{"formula": "4H-SiC", "sg": "P63mc", "case": "C-Si pair (C_Si–Si_C), 4H polytype, charge +1, spin 1/2, on the hexagonal site of C and the quasi-cubic site of Si, about Cs symmetry, nucleus: C with 1 C at 1.65 Å and 3 Si at 1.90 to 1.96 Å, 2.71 Å from the atom with the most spin, mean of 2 alike", "xc": "r2SCAN on HSE06 geometries", "Voronoi spin population of the atom [electrons]": 0.012}
{"formula": "monoclinic HfO2", "case": "Al-La pair (Al_Hf–La_Hf), charge -1, spin 1/2, about C1 symmetry, nucleus: Hf with 7 O at 2.02 to 2.30 Å, 3.59 Å from the atom with the most spin", "xc": "DD-PBE0 on HSE06 geometries", "remark": "this charge is never the stable one", "Voronoi spin population of the atom [electrons]": -0.001}